Crystal; Space group; Method; Result
cesium thallium copper bromide (CsTl₂CuBr₅); I422, no. 97; r2SCAN+U+rVV10; enthalpy of formation -1.04 eV atom⁻¹
barium monoferrite (BaFe2S4); I4/m; HSE; calculated band gap Eg 2.36 eV